Calculated properties

Crystal & Symmetry & Case & Theory & Minimum Mg–Mg nearest-neighbor distance [Å] & Shortest Mg–Ru distance [Å] & Shortest Mg–Al distance [Å] & Minimum Ru–Ru nearest-neighbor distance [Å] & Shortest Ru–Al distance [Å] & Minimum Al–Al nearest-neighbor distance [Å] \\
\hline
RuAl & Pm-3m & randomly placed Mg atoms on Ru sites, 2.8 per 100 lattice sites, or 6% of the Ru sites & PBEsol & 3.10 & 2.76 & 2.63 & 2.88 & 2.46 & 2.72 \\